Computed values

adsorbed F2 on bare Pd(111) (coverage 0.95 per nm², reacted: split into 2 × F (on Pd), 1 F-F bond opened) was studied in RPBE, where its shortest bond from adsorbate F to surface Pd equals 2.28 Å.